First-principles data

crystal	case	method	remark	result
In-Ga-Zn oxide (amorphous, 1:1:4 metal atomic ratio)	Ga atom (bonded to 4 O at 1.81 to 1.89 Å) (the lower in coupling of 2 such), defect-free, quenched sample 5	DFT (r2SCAN)	such values missed their lab check; a learned potential made the glass	quadrupole coupling C_Q of ⁷¹Ga -12.7 MHz; field-gradient asymmetry η 0.59
In-Ga-Zn oxide (amorphous, 2:1:2 metal atomic ratio)	Ga atom (bonded to 4 O; 2.40 Å from the defect) at interstitial H (charge +1; as a hydroxyl; nearest metals Ga at 2.4 Å, Zn at 2.4 Å, Ga at 2.9 Å, Zn at 3.0 Å and In at 3.3 Å)	LAK on r²SCAN geometries	such values missed their lab check; a learned potential made the glass	quadrupole coupling C_Q of ⁷¹Ga -11.4 MHz